Simulation summary

Task: estimate the PET-OMAD-S+D3(BJ) (machine-learned potential) result for NaPt2Te3 (sodium platinum telluride) (R-3m, no. 166) (remark: doubtful: it relaxed to a cell whose proportions differ from the given one's by over 8%).
Answer: bulk modulus 50 GPa

Task: estimate the HSE06 result for the Ta-Cu-Ga compound TaCuGa2 (P4/mmm, no. 123).
Answer: bulk modulus 154 GPa

Q: What does HSE06 give for the Ca-La-Zn compound CaLa2Zn3 (P4/mmm, no. 123)?
A: The bulk modulus is 40 GPa.

Q: What does PBEsol give for Sr3ZnCuO5 (strontium zinc copper oxide) (Imm2, no. 44)?
A: The bulk modulus is 109 GPa.

Q: What does PBEsol give for the Fe-Ga-Al compound FeGa2Al6 (P-62m, no. 189)?
A: The bulk modulus is 91 GPa.

Q: What does MACE-MPA-0 (machine-learned potential) give for Lu1 Mg1 N1 O1 (Pmma, no. 51)?
A: The bulk modulus is 129 GPa.

Q: What does PBEsol give for YScAs (yttrium scandium arsenide) (P4/nmm, no. 129)?
A: The bulk modulus is 86 GPa.

Q: What does PET-MAD-S 1.6 (machine-learned potential) give for Cl1 F1 Rb1 (I4/mmm, no. 139)?
A: The bulk modulus is 23 GPa.